Formula, Symmetry, Case, expt., Theory, Remark, Result
CaYAgTe₂Se, Cmcm, at 300 K, -, r2SCAN+rVV10, -, lattice thermal conductivity within one 100 nm grain (a) 1.1 W/(m K); lattice thermal conductivity within one 100 nm grain (b) 0.62 W/(m K); lattice thermal conductivity within one 100 nm grain (c) 0.82 W/(m K)
Sb₂TeS₂, R-3m, hole carriers, -, HSE06 + spin-orbit coupling, -, highest power factor over relaxation time (300 K) 32 ×10¹⁰ W/(m K² s); highest power factor over relaxation time (600 K) 70 ×10¹⁰ W/(m K² s); highest power factor over relaxation time (900 K) 100 ×10¹⁰ W/(m K² s)
potassium magnesium carbonate, R-3m, -, density = 2.671 g/cm³ (single crystal), r²SCAN, -, energy above hull 0.0 meV/atom; cohesive energy 5.30 eV/atom; density 2.80 g/cm³
RbVO3, Pbcm, electrons, -, r2SCAN + spin-orbit coupling, "The electrons are so heavy that they may hop rather than move in bands, which the calculation assumes", Seebeck coefficient at 900 K (doping 1e+18 per cm³) -840 μV/K; Seebeck coefficient at 900 K (doping 1e+19 per cm³) -641 μV/K; Seebeck coefficient at 900 K (doping 1e+20 per cm³) -442 μV/K; Seebeck coefficient at 900 K (doping 1e+21 per cm³) -242 μV/K